Calculated properties

| formula | system | method | remark | result |
|---|---|---|---|---|
| Si4O5N2 on Si(001) | Si dangling bond (backed by three Si, a model of the Pb1 centre) with added S near the interface, 1.1 Å into the Si from interface 2 | DFT (r2SCAN) | one site in one model; the site was built around H, so may be tight; a lower structure may be missing; the passivant also bonds to other atoms; not checked against measurements | passivation reaction energy (negative if exothermic) exchanging atoms with orthorhombic S8 (Fermi level at mid-gap of Si) 0.19 eV; defect passivation reaction energy from H2S evolving H2, exothermic negative, EF at midgap of Si 0.47 eV |
| As dangling bond backed by one each of Al, Ga and In, with an S atom added, near the interface of Al2O3 on As-terminated In0.5Ga0.5As(001) | 0.8 Å from interface 2 on the In0.5Ga0.5As side, bottom As-terminated In0.5Ga0.5As(001) surface in contact with Al2O3 | HISS | one site in one model; the defect moves or rebonds away from this site; the site was built around H, so may be tight; a lower structure may be missing; the passivant also bonds to other atoms; a nearby site is lower; a lower state of another sort isn't counted; not checked against measurements | passivation reaction energy (negative if exothermic) exchanging atoms with orthorhombic S8 (Fermi level at mid-gap of In0.5Ga0.5As) -0.66 eV; passivation reaction energy (negative if exothermic) from H2S, releasing H2 (Fermi level at mid-gap of In0.5Ga0.5As) -0.16 eV |